## nantokite (copper monochloride)
AM05 results
single-crystal elastic constant C33: 66.8 GPa
single-crystal elastic constant C44: 18.0 GPa
single-crystal elastic constant C66: 18.0 GPa
expt.: C44 15.7 GPa (cubic ZnS structure)

## 413 MAX phase Ti4AlN3
vdW-DF-cx results
single-crystal elastic constant C33: 382 GPa
single-crystal elastic constant C44: 168 GPa
single-crystal elastic constant C66: 160 GPa

## rock-salt YSb [Fm-3m]
rev-vdW-DF2 results
single-crystal elastic constant C33: 168 GPa
single-crystal elastic constant C44: 24.5 GPa
single-crystal elastic constant C66: 24.5 GPa

## lithium yttrium fluoride [I4_1/a]
r2SCAN+rVV10 results
single-crystal elastic constant C33: 177 GPa
single-crystal elastic constant C44: 41.0 GPa
single-crystal elastic constant C66: 22.4 GPa
expt.: C33 156 GPa (tetragonal, single crystal, 298 K), C44 40.9 GPa (tetragonal, single crystal, 298 K), C66 17.7 GPa (tetragonal, single crystal, 298 K)